Simulation summary

Compound; System; Method; Remark; Net spin moment of the cell [μB]; Largest spin moment on one atom [μB]; Largest orbital moment on one atom, in size [μB]
orthorhombic perovskite calcium zirconate; tantalum-on-calcium substitution, 25% Ta; PBEsol+SOC; doubtful: the moment doesn't fit the electron count, so bands are partly filled on this k-mesh; 0.849; 0.335; 0.032